Simulation summary

Formula & Symmetry & System & Functional & Result \\
\hline
AlB2-type MgB2 & P6/mmm & at 20 GPa & DFT-PBEsol & lowest zone-centre optic mode frequency (negative when imaginary) 411.3 cm^-1; electronic MFP λ$_{e}$ (T = 300 K) 27.08 nm \\
NiGa2 & P-3m1 & - & DFT-PBEsol & lowest zone-centre optic mode frequency (negative when imaginary) 82.76 cm^-1 \\
CdSrSi & P$\bar{6}$m2 & - & DFT-r2SCAN & lowest zone-centre optic mode frequency (negative when imaginary) 98.52 cm^-1; ρ$_{ab}$ (phonon-limited, 300 K) 62.89 μΩ cm; ρ$_{c}$ (phonon-limited, 300 K) 108.4 μΩ cm; electron-phonon interaction constant lambda 0.452; electronic MFP λ$_{e}$ (T = 300 K) 5.127 nm \\
HfZr$_{2}$CN$_{2}$ & I4/mmm & - & DFT-PBEsol & lowest zone-centre optic mode frequency (negative when imaginary) 158.9 cm^-1; ρ$_{ab}$ (phonon-limited, 300 K) 11.60 μΩ cm; ρ$_{c}$ (phonon-limited, 300 K) 14.50 μΩ cm; electron-phonon interaction constant lambda 0.484; electronic MFP λ$_{e}$ (T = 300 K) 8.479 nm \\